{"formula": "ordered Sn₀.₂₅Si₀.₇₅C", "sg": "P4̄3m", "xc": "DFT (PBE)", "estimated Vickers hardness (empirical correlation) [GPa]": 22.17, "polycrystalline longitudinal elastic wave velocity vl [km/s]": 9.294, "polycrystalline shear wave velocity [km/s]": 5.762, "Debye temperature from elastic constants [K]": 831.2}
{"formula": "CGe₇", "sg": "P4̄3m", "xc": "DFT (PBE)", "estimated Vickers hardness (empirical correlation) [GPa]": 7.363, "polycrystalline longitudinal elastic wave velocity vl [km/s]": 5.143, "polycrystalline shear wave velocity [km/s]": 3.052, "Debye temperature from elastic constants [K]": 366.9}
{"formula": "ordered AlAs₀.₇₅P₀.₂₅", "sg": "P4̄3m", "xc": "DFT-LDA", "estimated Vickers hardness (empirical correlation) [GPa]": 6.429, "polycrystalline longitudinal elastic wave velocity vl [km/s]": 6.267, "polycrystalline shear wave velocity [km/s]": 3.505, "Debye temperature from elastic constants [K]": 415.9}